Simulation summary

According to DFT-PBE, CaSnO<sub>2</sub> (space group R3m, No. 160) has a density of 4.537 g/cm³, a mean distance to the nearest neighbour of 2.197 Å, a lattice constant a of 3.945 Å, a lattice constant c of 15.54 Å and a mean distance from the Ca site to its 4 nearest neighbours of 2.394 Å.
According to DFT-PBE, ScHf<sub>3</sub> (space group P6<sub>3</sub>/mmc, No. 194) ([0001] axis strained uniaxially by -1.6%) has a mean transverse strain of 0.398 %.
According to r2SCAN+D3(BJ), BiGaSe<sub>2</sub>Te (space group P3m1, No. 156) (under an applied pressure of 1.5 GPa) has a change in volume of -3.843 %.
At the MACE-MPA-0 (machine-learned potential) level, NaLiSbNbS<sub>6</sub> (space group R3, No. 146) shows an elastic constant C44 of 5.30 GPa, a Poisson's ratio (Hill average) of 0.316, a longitudinal speed of sound in a polycrystal of 3.689 km/s, a transverse speed of sound in a polycrystal of 1.913 km/s and an elastic Debye temperature of 219.3 K.
According to EAM (force field), PtCu<sub>3</sub>Al<sub>8</sub> (space group C222, No. 21) (remark: without LO-TO splitting) has a highest zone-center phonon of 295 cm⁻¹.
According to MACE-MPA-0 (machine-learned potential), In<sub>2</sub>ClI (space group P4/mmm, No. 123) has a formation energy of -0.72 eV per atom.
According to rSCAN, TaNbN<sub>2</sub> (space group Fdd2, No. 43) (remark: doubtful: it includes the strain energy of another functional's geometry) has a formation energy of -1.39 eV per atom.
According to DFT-PBE, Mn<sub>2</sub>Ni<sub>2</sub>N (space group Cmmm, No. 65) has a volume of 10.7 Å³ per atom.